non-crystalline InGaZnO4 formed by cooling at 3 kelvin per picosecond, O atom (neighbours Ga at 1.83 Å (which has 5 O), In at 2.10 Å (6 O), In at 2.15 Å (5 O)), defect-free quenched configuration #7, spectral broadening 1 eV, measured ZnO peak used as the energy calibration standard | LAK with a full core hole on r2SCAN geometries (remark: such values missed their lab check; a learned potential made the glass) | leading-edge position of the O K-edge XAS at σ_abs = 0.25 Mb: 531.70 eV | O K-edge absorption centroid position in the 528–548 eV window: 538.63 eV | energy of the 1st of 2 peaks in the oxygen K-edge X-ray absorption spectrum: 533.4 eV | O K-edge XAS peak position (peak 2 of 2): 538.1 eV